Simulation summary

GaGeTe in R-3m by r²SCAN+rVV10 → density 5.40 g/cm³, energy above competing phases -3 meV/atom, cohesive energy 3.48 eV/atom [lab value: density = 5.46 g/cm³ (rhombohedral, calculated from lattice parameters, X-ray)]
NbTi4Te4 in I4/m by DFT-r2SCAN → density 6.68 g/cm³, energy above competing phases -51 meV/atom, cohesive energy 4.58 eV/atom, states at Fermi level 0.63 per eV per atom